DFT results

PBEsol on r2SCAN+rVV10 geometries run on unsupported (100) nanosheet comprising 6 cationic layers of orthorhombic Pca21-Hf₀.₅Zr₀.₅O₂, polarization along c, layer-ordered Hf/Zr, 1×2 surface cell, clean faces, 1 Zn on Hf sites and 1 O vacancy per 51 Å², dopants in the surface cation layer on the side whose vacuum level was lower in the undoped film (remark: not checked against measurements) finished: E_sol relative to wurtzite ZnO (taken up) and monoclinic HfO₂ (given off) = -0.148 eV per Zn, ΔE_vac(doped) − ΔE_vac(undoped), both taken as the originally higher-E_vac face minus the originally lower one = 0.01 eV